Computed values

Task: estimate the r2SCAN result for Ga8ReV in Pm-3m, no. 221.
Answer: cell volume per atom 18.9 Å3/atom

Q: What does r2SCAN give for Al2Ni2Ca in I4/mmm, no. 139?
A: The heat of formation is -0.35 eV atom⁻¹.